Computed values

| crystal | symmetry | system | theory | remark | substitution energy E_sub [eV] |
|---|---|---|---|---|---|
| Sr2CrNbO6 | C2/m | N substituting for O (5-fold site), 1 in 18 | HSE06 | not the ground state; doubtful: it includes the strain energy of another functional's geometry | 5.0 |
| Nb12MoAl3 | Pmmm | Hg substituting for Al (site 1 of 2), 1 in 6 | r²SCAN | - | 1.0 |
| TaSi2 | P3112 | Ti substituting for Ta, 1 in 9 | GGA-PBEsol | - | -0.4 |
| PtCu3 | Pm-3m | Ti-on-Pt substitution, 1 in 8 | SevenNet-0 (machine-learned potential) | - | 0.2 |
| In7As2Sb5 | P1 | Ga-on-In substitution (site 1 of 7), 1 in 14 | HSE06 | - | -0.1 |
| trititanium aluminide (Ti3Al) | Pm-3n | Ga-on-Al substitution, 1 in 8 | r²SCAN | - | -0.5 |
| CoAl4 | I4/mmm | Ga substituting for Al (12-fold site), 1 in 36 | HSE06 | - | 0.1 |
| Ta3In | Pm-3n | Ag substituting for In, 1 in 8 | GGA-PBEsol | - | 0.5 |
| CaPd6Bi | P4/mmm | Zr-on-Ca substitution, 1 in 4 | GGA-PBEsol | - | -1.7 |
| Mg2VO4 | Fd-3m | Cr substituting for V, 1 in 4 | LDA | doubtful: it includes the strain energy of another functional's geometry | 1.9 |
| CdZnO2 | I-42d | Al-on-Zn substitution, 1 in 8 | vdW-DF-cx | doubtful: it includes the strain energy of another functional's geometry | -3.7 |
| Bi4Ta2O11 | P-1 | Se substituting for O (site 4 of 11), 1 in 22 | r2SCAN+D3(BJ) | - | 3.5 |